ZnPbTe2 [P4/mmm, #123] was studied in PET-OMAD-S (machine-learned potential), where its volume per atom equals 28.6 A^3/atom.
Within MS2, Rb3SF [Pm-3m, #221] is found to have a computed smallest direct gap of 2.661 eV.